| Compound | Space group | Theory | Net moment [μB/atom] |
|---|---|---|---|
| Hg4TaCl6 | C2/m | r2SCAN+rVV10 | 0.00 |
| ScMgRh2 | Fm-3m | r²SCAN | 0.00 |
| Cl$_{2}$HfSe$_{2}$ | C2/m | r2SCAN+rVV10 | 0.00 |
| CaAuIn2 | Cmcm | r2SCAN+rVV10 | 0.00 |